Simulation summary

formula & space group & case & method & remark & result & lab value \\
\hline
(110) NiBiO$_4$ surface & I4$_1$md, tetragonal & 4.7 Å thick layer & HISS & doubtful: this k-mesh is coarse for a metal & electron affinity χ 6.36 eV & - \\
Ag$_3$PtAlGa & Pm, monoclinic & - & DFT-HSE06 & doubtful: it includes the strain energy of another functional's geometry & formation energy referenced to the Pmc21 phases of Ag$_4$AlGa and Pt$_4$AlGa -58.09 meV atom⁻¹ & - \\
Hf$_2$ZrN$_2$ & R3m, rhombohedral & neutral Hf vacancy defect (site 2 of 2), 35-atom supercell & DFT-r2SCAN & doubtful: the average over energy may be far from the value at the Fermi level itself, and can even change the other way & density of states within about 0.4 eV of the Fermi energy 0.487 states/eV per atom & - \\
In4Al3P6As & R3m & - & DFT-r2SCAN & - & lattice constant a 4.065 Å; c-axis length 69.84 Å & - \\
SrCu$_3$Si$_2$ & P6$_3$/mmc, hexagonal & As-on-Si substitution, on 1 of 12 sublattice sites & HISS & - & density of states within about 0.4 eV of the Fermi energy 0.315 states/eV per atom & - \\
Pt$_3$TiNi$_2$Al$_9$ & R3, rhombohedral & - & DFT-PBEsol & - & density of states within about 0.4 eV of the Fermi energy 0.439 states/eV per atom; formation energy referenced to the P3m1 phases of PtNiAl$_3$ and PtTiAl$_3$ 63.13 meV atom⁻¹ & - \\
Ba$_2$Cu$_2$CoO$_2$S$_2$ & I4/mmm, tetragonal & neutral Co vacancy defect, 36-atom supercell & DFT-PBEsol & - & density of states within about 0.4 eV of the Fermi energy 0.409 states/eV per atom; spin polarisation of the electronic states near the Fermi level -53.02 %; total spin moment per cell 6.397 μ_B; maximum atom-resolved spin moment 1.974 μ_B & - \\
In$_3$Al$_5$N$_8$ & Cm, monoclinic & neutral In vacancy defect (site 3 of 3), vs. pure elements, 48 atoms/cell & AM05 & doubtful: it includes the strain energy of another functional's geometry & formation energy E$_f$ 6.14 eV & - \\
CuClI & C2/m, monoclinic & atomically thin sheet, thickness of 2 layers & r2SCAN+D3(BJ) & - & density of states within about 0.2 eV of the Fermi energy 0.626 states/eV per atom & - \\
Sc$_2$CF$_2$ & P$\bar{3}$m1, trigonal & atomically thin sheet, 1L nanosheet & HSE06+D3 & - & ionization energy 5.39 eV & - \\
In8P3As5 & R3m & neutral P-on-In antisite (site 2 of 8), 48-atom cell, from the pure elements & SevenNet-l3i5 (machine-learned potential) & - & formation energy E$_f$ 1.47 eV & - \\
(100) TiPtNiZn surface & I$\bar{4}$m2, tetragonal & 7.6 Å thick layer & DFT-PBEsol & - & work function 4.55 eV & - \\
VRhAs & - & (100) thin film, film thickness ~12 Å & DFT-PBEsol & doubtful & net magnetic moment μ 0.04 μB/atom & - \\
CaPt$_2$ & P6$_3$/mmc, hexagonal & - & r2SCAN+SOC & - & density of states within about 0.4 eV of the Fermi energy 0.537 states/eV per atom & - \\
BaRh$_3$Ge$_2$ & P6/mmm, hexagonal & La-on-Ba substitution, on 1 of 6 sublattice sites & DFT-r2SCAN & - & substitution energy E$_{sub}$ -1.08 eV & - \\
Mg2Y3Au3Zn & Amm2 & - & DFT-PBEsol & - & compression modulus 83 GPa & - \\
(010) Ga$_3$AlAs$_2$Sb$_2$ surface & Cm, monoclinic & 6.3 Å thick layer & DFT-HSE06 & - & calculated energy gap 0.67 eV & - \\
(100) HfPt$_2$ surface & I4/mmm, tetragonal & 8.6 Å thick layer & DFT-HSE06 & - & calculated energy gap 0.00 eV & - \\
CsSiP$_2$O$_7$F & P2$_1$, monoclinic & Ga-on-Si substitution, on 1 of 4 sublattice sites & DFT-PBEsol & - & total spin moment per cell 1 μ_B; maximum atom-resolved spin moment 0.078 μ_B & - \\
ZrTiTe3 & P21/m & - & r2SCAN+SOC & - & density of states within about 0.2 eV of the Fermi energy 0.483 states/eV per atom & - \\
(11$\bar{2}$0) Ga$_5$PAs$_3$Sb surface & R3m, rhombohedral & 4.0 Å thick layer & DFT-r2SCAN & - & surface energy 0.51 J m⁻² & - \\
mitrofanovite Pt3Te4 & R-3m & Zr substituting for Pt (next to 3 Pt and 3 Te), 1 in 12 & DFT-PBEsol & - & substitution energy E$_{sub}$ -0.79 eV & - \\
HfS$_3$ & P2$_1$/m, monoclinic & Ir-on-Hf substitution, doped with 25% iridium & HSE06+D3(BJ) & - & calculated E$_{LUMO}$ − E$_{HOMO}$ 0.994 eV; total spin moment per cell 1 μ_B; maximum atom-resolved spin moment 0.408 μ_B & - \\
AgNCO & P2$_1$/m, monoclinic & Ge-on-O substitution, on 1 of 8 sublattice sites & rVV10 & - & total spin moment per cell 2 μ_B & - \\
RbBaBr$_3$ & Pmmn, orthorhombic & Ca-on-Rb substitution, on 1 of 6 sublattice sites & r2SCAN+rVV10 & - & total spin moment per cell 1 μ_B; maximum atom-resolved spin moment 0.079 μ_B & - \\
(100) SrRhGa$_3$ surface & I4mm, tetragonal & 10.8 Å thick layer & DFT-PBEsol & - & density of states within about 0.2 eV of the Fermi energy 0.532 states/eV per atom & - \\
TaRh$_2$Al & - & (110) thin film, thickness ≈ 10 Å, Sn substituted for the outermost Al & HISS & - & calculated energy gap 0.00 eV & - \\
(10$\bar{1}$1) Au$_2$Sn$_3$ surface & R$\bar{3}$c, rhombohedral & 5.9 Å thick layer & DFT-PBEsol & - & surface energy 0.46 J m⁻² & - \\
beta-ThSi$_2$ & - & - & DFT-r2SCAN & - & lattice constant a 4.113 Å; c-axis length 4.178 Å; ρ 7.821 g/cm³; mean nearest-neighbour (NN) spacing 2.637 Å; minimum atomic pair distance r$_{min}$ 2.374 Å & a = 4.136, c = 4.126 Å (hexagonal), density 7.828 g/cm³ (hexagonal, X-ray) \\
MgTaRh2 & I4/mmm & - & DFT-HSE06 & doubtful: it includes the strain energy of another functional's geometry & formation energy from the elements -0.76 eV/atom & - \\
(10$\bar{1}$0) Ca$_3$STe$_2$ surface & P6$_3$/mmc, hexagonal & 7.3 Å thick layer & PBEsol+D3(BJ) & doubtful: the cells may differ in a second way, such as a distortion that only some of them made, so their differences needn't come from the stated change & electron affinity χ 3.34 eV & - \\
Ru$_7$Rh$_2$Pt & P$\bar{6}$m2, hexagonal & Ag-on-Ru substitution (site 3 of 4), doped with 4.76% silver & DFT-HSE06 & - & density of states within about 0.4 eV of the Fermi energy 0.767 states/eV per atom & - \\